Computed values

- Ti₆CuTe₂ (101̄0) surface (P6̄2m), 6.1 Å film: HISS density of states within about 0.2 eV of the Fermi level 0.687 states/eV per atom
- CrCo2Ge (Fm-3m), (110) surface, 4.0 Å film: HSE06 (remark: doubtful) work function 4.47 eV